Simulation summary

Within r2SCAN, BaCoGa2Zn in P4/mmm is found to have a colour parameter L* of 78, a CIELAB red-green coordinate a* of 0.00, a CIELAB b* of 1 and a C*ab of 1. IrMnTi2 in P4/mmm was studied in r2SCAN, where its colour parameter L* equals 81, its CIELAB red-green coordinate a* equals -1, its CIELAB b* equals 1 and its C*ab equals 1. Within r2SCAN, Pd7W in I4/mmm is found to have a colour parameter L* of 84, a CIELAB red-green coordinate a* of 2, a CIELAB b* of 1 and a C*ab of 2. Within r2SCAN+rVV10, La6Te8Y in Fm-3m is found to have a colour parameter L* of 45, a CIELAB red-green coordinate a* of 9, a CIELAB b* of -19 and a C*ab of 21. Within r2SCAN+rVV10, AsBaPt in P213 is found to have a colour parameter L* of 70, a CIELAB red-green coordinate a* of 0.00, a CIELAB b* of 1 and a C*ab of 1. Ca2Mg2Sr in P4/mbm was studied in r2SCAN, where its colour parameter L* equals 84, its CIELAB red-green coordinate a* equals -4, its CIELAB b* equals 8 and its C*ab equals 10. Within r2SCAN, In4RuSr in Cmcm is found to have a colour parameter L* of 82, a CIELAB red-green coordinate a* of -1, a CIELAB b* of 3 and a C*ab of 3. Ca2Fe5B4 in Fmmm was studied in r2SCAN, where its colour parameter L* equals 72, its CIELAB red-green coordinate a* equals -1, its CIELAB b* equals 3 and its C*ab equals 3. SrInP in Pnma was studied in r2SCAN+rVV10, where its colour parameter L* equals 70, its CIELAB red-green coordinate a* equals -4, its CIELAB b* equals -1 and its C*ab equals 4. Within r2SCAN, CuRhSe4 in C2/m is found to have a colour parameter L* of 81, a CIELAB red-green coordinate a* of 1, a CIELAB b* of 4 and a C*ab of 4. Nb7Pt in R-3m was studied in r2SCAN, where its colour parameter L* equals 84, its CIELAB red-green coordinate a* equals 0.00, its CIELAB b* equals 6 and its C*ab equals 6. Within r2SCAN, YOsGeSi in P21/m is found to have a colour parameter L* of 70, a CIELAB red-green coordinate a* of 1, a CIELAB b* of -3 and a C*ab of 3. Within r2SCAN, Cu2SrZn3 in Cmcm is found to have a colour parameter L* of 85, a CIELAB red-green coordinate a* of 1, a CIELAB b* of 13 and a C*ab of 13. Within r2SCAN+rVV10, Bi2Cu2InO4S2 in I4/mmm is found to have a colour parameter L* of 55, a CIELAB red-green coordinate a* of -3, a CIELAB b* of 6 and a C*ab of 7. BaIn5Pd2 in Immm was studied in r2SCAN, where its colour parameter L* equals 85, its CIELAB red-green coordinate a* equals -1, its CIELAB b* equals 6 and its C*ab equals 6. MgNbNi6 in P4/mmm was studied in r2SCAN, where its colour parameter L* equals 84, its CIELAB red-green coordinate a* equals 3, its CIELAB b* equals 2 and its C*ab equals 4.